SnSe2 (tin diselenide), 2D slab
functional: GGA-PBE
conduction band minimum below the vacuum level: 5.25 eV

arsenopyrite (iron arsenic sulfide), (010) surface plane, 11.2 Å film
functional: GGA-PBE
remark: doubtful
conduction band minimum below the vacuum level: 4.67 eV

trigonal CaZn2P2(11-20) surface in P-3m1, 8.0 Å film
functional: r²SCAN
conduction band minimum below the vacuum level: 2.75 eV

HP3-silicon disulfide(110) surface, 13.3 Å film
functional: r²SCAN
conduction band minimum below the vacuum level: 4.21 eV

chalcopyrite CuInSe2 in I-42d, (110) surface, 8.2 Å film
functional: GGA-PBE
conduction band minimum below the vacuum level: 4.07 eV
experiment: CuInSe2 (chalcopyrite, I-42d): electron affinity = 4.7 eV

tetragonal lanthanum oxychloride(100) surface, 6.2 Å film
functional: r²SCAN
conduction band minimum below the vacuum level: 1.23 eV

ordered AlSe0.5S0.5, S-site Bi in a sheet, 1 in 8
functional: r²SCAN
remark: doubtful
conduction band minimum below the vacuum level: 4.97 eV

GaAlP2 in R3m, (11-20) surface, 11.7 Å film
functional: GGA-PBE
conduction band minimum below the vacuum level: 4.31 eV